DFT results

MgPd3 in I4/mmm, no. 139 was studied in DFT-r2SCAN, where its λ at the reflectance dip equals 700 nm and its reflectance at the dip equals 55 %.